DFT results

NiPtCo (P3m1), iridium incorporated on the platinum sublattice (Ir_Pt), 1-in-9 replacement by DFT (r2SCAN) (remark: doubtful: it includes the strain energy of another functional's geometry) -> energy of substitution 0.2 eV
AlGaN2 (P3m1), phosphorus incorporated on the nitrogen sublattice (P_N) (next to 3 Al and 1 Ga), 1-in-18 replacement by AM05 (remark: doubtful: it includes the strain energy of another functional's geometry) -> energy of substitution 3.6 eV
Ti4HfSe10 (P-3m1), antimony incorporated on the titanium sublattice (Sb_Ti) (site 2 of 2), 1-in-12 replacement by PBE+D3(BJ) -> energy of substitution 3.3 eV
Li3Ag (P63/mmc), Mg substituting for Li, 1 in 18 by DFT-PBEsol -> energy of substitution -0.2 eV
CuCdGe (Ima2), bismuth incorporated on the germanium sublattice (Bi_Ge), 1-in-8 replacement by SevenNet-l3i5 (machine-learned potential) -> energy of substitution 0.1 eV
RuLaSi (P4/nmm), arsenic incorporated on the silicon sublattice (As_Si), 1-in-8 replacement by DFT-PBEsol (remark: doubtful: it includes the strain energy of another functional's geometry) -> energy of substitution -0.2 eV
Bi3SbSe3Te3 (P1), Ti substituting for Bi (site 1 of 3), 1 in 9 by PBE+D3(BJ) -> energy of substitution -0.9 eV
Ga2S2Te (I41md), Pb substituting for Ga, 1 in 12 by DFT (r2SCAN) -> energy of substitution 1.7 eV
CaBaSb4 (Pm), germanium incorporated on the antimony sublattice (Ge_Sb) (site 4 of 4), 1-in-16 replacement by PW91 (remark: doubtful: it includes the strain energy of another functional's geometry) -> energy of substitution 0.2 eV
3R-InCuO2, magnesium incorporated on the indium sublattice (Mg_In), 1-in-7 replacement by DFT-PBEsol (remark: doubtful: it includes the strain energy of another functional's geometry) -> energy of substitution -1.8 eV
δ-TiH2, nitrogen incorporated on the hydrogen sublattice (N_H), 1-in-16 replacement by DFT (r2SCAN) -> energy of substitution -1.2 eV
Zn2SeTe (R3m), Sb substituting for Zn (next to 1 Se and 3 Te), 1 in 14 by DFT (r2SCAN) -> energy of substitution 3.4 eV
In4SeS3 (Pm), bismuth incorporated on the sulfur sublattice (Bi_S) (site 1 of 3), 1-in-12 replacement by DFT-PBEsol -> energy of substitution 2.4 eV
MoTe4Br (P-1), phosphorus incorporated on the tellurium sublattice (P_Te) (site 1 of 4), 1-in-16 replacement by DFT (LDA) (remark: doubtful: it includes the strain energy of another functional's geometry) -> energy of substitution 0.9 eV
TiHfSi4 (F222), zirconium incorporated on the hafnium sublattice (Zr_Hf), 1-in-6 replacement by DFT (r2SCAN) (remark: doubtful: it includes the strain energy of another functional's geometry) -> energy of substitution -0.1 eV
GeSiO4 (P21/c), bismuth incorporated on the germanium sublattice (Bi_Ge), 1-in-8 replacement by r2SCAN+rVV10 (remark: doubtful: it includes the strain energy of another functional's geometry) -> energy of substitution 5.6 eV